First-principles data

Formula, Space group, Functional, Result
VFePd4, P4/mmm, r²SCAN, "plasma frequency 4.48 eV; vF,rms 3.88 ×10⁵ m/s; ρλ 10.7 ×10⁻¹⁶ Ω m²; lowest plasma frequency ωp 1.77 eV; maximum plasma frequency 5.35 eV; ρλ product along the best axis 7.61 ×10⁻¹⁶ Ω m²"
Y2Cu3AuGa4, P-4m2, r²SCAN, "plasma frequency 5.85 eV; vF,rms 7.21 ×10⁵ m/s; ρλ 10.8 ×10⁻¹⁶ Ω m²; lowest plasma frequency ωp 5.43 eV; maximum plasma frequency 6.05 eV; ρλ product along the best axis 9.89 ×10⁻¹⁶ Ω m²"
Ca2SbSe, C2/m, r2SCAN+rVV10, "plasma frequency 3.50 eV; vF,rms 6.85 ×10⁵ m/s; ρλ 28.4 ×10⁻¹⁶ Ω m²; lowest plasma frequency ωp 0.18 eV; maximum plasma frequency 4.74 eV; ρλ product along the best axis 14.8 ×10⁻¹⁶ Ω m²"
Mg2HfIn3, Cmmm, r²SCAN, "plasma frequency 4.34 eV; vF,rms 7.13 ×10⁵ m/s; ρλ 20.0 ×10⁻¹⁶ Ω m²; lowest plasma frequency ωp 3.86 eV; maximum plasma frequency 5.01 eV; ρλ product along the best axis 15.9 ×10⁻¹⁶ Ω m²"
CrZn3, I4/mmm, r²SCAN, "plasma frequency 4.61 eV; vF,rms 5.95 ×10⁵ m/s; ρλ 14.5 ×10⁻¹⁶ Ω m²; lowest plasma frequency ωp 2.73 eV; maximum plasma frequency 5.31 eV; ρλ product along the best axis 11.3 ×10⁻¹⁶ Ω m²"
ScZr2Ru5Si2, P4/mbm, r²SCAN, "plasma frequency 2.39 eV; vF,rms 3.31 ×10⁵ m/s; ρλ 30.1 ×10⁻¹⁶ Ω m²; lowest plasma frequency ωp 2.35 eV; maximum plasma frequency 2.46 eV; ρλ product along the best axis 26.4 ×10⁻¹⁶ Ω m²"
Ba6Pt2Au, P-31m, r2SCAN+rVV10, "plasma frequency 2.66 eV; vF,rms 4.36 ×10⁵ m/s; ρλ 32.1 ×10⁻¹⁶ Ω m²; lowest plasma frequency ωp 2.53 eV; maximum plasma frequency 2.91 eV; ρλ product along the best axis 25.9 ×10⁻¹⁶ Ω m²"
SrNi6In6, Immm, r²SCAN, "plasma frequency 3.51 eV; vF,rms 3.82 ×10⁵ m/s; ρλ 17.3 ×10⁻¹⁶ Ω m²; lowest plasma frequency ωp 2.55 eV; maximum plasma frequency 4.79 eV; ρλ product along the best axis 10.6 ×10⁻¹⁶ Ω m²"
Pd5PtAu2, Pbam, r²SCAN, "plasma frequency 5.06 eV; vF,rms 3.67 ×10⁵ m/s; ρλ 8.98 ×10⁻¹⁶ Ω m²; lowest plasma frequency ωp 4.98 eV; maximum plasma frequency 5.20 eV; ρλ product along the best axis 8.72 ×10⁻¹⁶ Ω m²"
ScNbZn17, R3m, r²SCAN, "plasma frequency 3.23 eV; vF,rms 4.75 ×10⁵ m/s; ρλ 24.1 ×10⁻¹⁶ Ω m²; lowest plasma frequency ωp 3.13 eV; maximum plasma frequency 3.42 eV; ρλ product along the best axis 23.2 ×10⁻¹⁶ Ω m²"
Sr2Au3ZnIn4, P-4m2, r²SCAN, "plasma frequency 5.46 eV; vF,rms 8.09 ×10⁵ m/s; ρλ 13.7 ×10⁻¹⁶ Ω m²; lowest plasma frequency ωp 4.89 eV; maximum plasma frequency 5.73 eV; ρλ product along the best axis 11.9 ×10⁻¹⁶ Ω m²"
La2MgPd3Zn4, P-4m2, r²SCAN, "plasma frequency 4.28 eV; vF,rms 5.24 ×10⁵ m/s; ρλ 15.0 ×10⁻¹⁶ Ω m²; lowest plasma frequency ωp 2.98 eV; maximum plasma frequency 4.80 eV; ρλ product along the best axis 12.1 ×10⁻¹⁶ Ω m²"
AgPtSe4, Imma, r2SCAN+rVV10, "plasma frequency 1.89 eV; vF,rms 3.27 ×10⁵ m/s; ρλ 48.3 ×10⁻¹⁶ Ω m²; lowest plasma frequency ωp 0.74 eV; maximum plasma frequency 2.82 eV; ρλ product along the best axis 22.3 ×10⁻¹⁶ Ω m²"
CaNiGeN, P4/nmm, r²SCAN, "plasma frequency 3.34 eV; vF,rms 5.13 ×10⁵ m/s; ρλ 23.9 ×10⁻¹⁶ Ω m²; lowest plasma frequency ωp 2.28 eV; maximum plasma frequency 3.77 eV; ρλ product along the best axis 19.2 ×10⁻¹⁶ Ω m²"
La3IrAg2, Cmmm, r²SCAN, "plasma frequency 3.34 eV; vF,rms 3.56 ×10⁵ m/s; ρλ 17.1 ×10⁻¹⁶ Ω m²; lowest plasma frequency ωp 2.93 eV; maximum plasma frequency 3.95 eV; ρλ product along the best axis 12.3 ×10⁻¹⁶ Ω m²"
Cr2Co21B6, Fm-3m, r²SCAN, "plasma frequency 3.21 eV; vF,rms 1.98 ×10⁵ m/s; ρλ 13.1 ×10⁻¹⁶ Ω m²; spin polarization of the current 63 %"
Ca2AlGe2, P4/mbm, r²SCAN, "plasma frequency 3.61 eV; vF,rms 5.20 ×10⁵ m/s; ρλ 21.5 ×10⁻¹⁶ Ω m²; lowest plasma frequency ωp 3.23 eV; maximum plasma frequency 3.78 eV; ρλ product along the best axis 20.5 ×10⁻¹⁶ Ω m²"
LaCoRuP2, I-4m2, r²SCAN, "plasma frequency 3.81 eV; vF,rms 5.02 ×10⁵ m/s; ρλ 17.7 ×10⁻¹⁶ Ω m²; lowest plasma frequency ωp 3.68 eV; maximum plasma frequency 4.04 eV; ρλ product along the best axis 14.3 ×10⁻¹⁶ Ω m²"
Sc5Ni9Si7, P-6, r²SCAN, "plasma frequency 1.32 eV; vF,rms 1.64 ×10⁵ m/s; ρλ 50.3 ×10⁻¹⁶ Ω m²; lowest plasma frequency ωp 1.20 eV; maximum plasma frequency 1.53 eV; ρλ product along the best axis 36.8 ×10⁻¹⁶ Ω m²"
Sc5SbTe4, Immm, r2SCAN+rVV10, "plasma frequency 4.48 eV; vF,rms 5.47 ×10⁵ m/s; ρλ 14.0 ×10⁻¹⁶ Ω m²; lowest plasma frequency ωp 4.21 eV; maximum plasma frequency 4.78 eV; ρλ product along the best axis 12.4 ×10⁻¹⁶ Ω m²"
CaRuRhGe2, I-4m2, r²SCAN, "plasma frequency 3.87 eV; vF,rms 4.70 ×10⁵ m/s; ρλ 16.3 ×10⁻¹⁶ Ω m²; lowest plasma frequency ωp 3.50 eV; maximum plasma frequency 4.53 eV; ρλ product along the best axis 11.9 ×10⁻¹⁶ Ω m²"
LaRhZnSi2, I-4m2, r²SCAN, "plasma frequency 4.04 eV; vF,rms 5.06 ×10⁵ m/s; ρλ 15.9 ×10⁻¹⁶ Ω m²; lowest plasma frequency ωp 3.74 eV; maximum plasma frequency 4.58 eV; ρλ product along the best axis 12.2 ×10⁻¹⁶ Ω m²"
Mn3Rh4Cu, Pmmm, r²SCAN, "plasma frequency 3.94 eV; vF,rms 2.78 ×10⁵ m/s; ρλ 10.6 ×10⁻¹⁶ Ω m²; lowest plasma frequency ωp 1.43 eV; maximum plasma frequency 4.84 eV; ρλ product along the best axis 7.08 ×10⁻¹⁶ Ω m²"
Sc2Nb3Ge4, P21/c, r²SCAN, "plasma frequency 2.42 eV; vF,rms 3.03 ×10⁵ m/s; ρλ 27.1 ×10⁻¹⁶ Ω m²; lowest plasma frequency ωp 2.26 eV; maximum plasma frequency 2.61 eV; ρλ product along the best axis 23.3 ×10⁻¹⁶ Ω m²"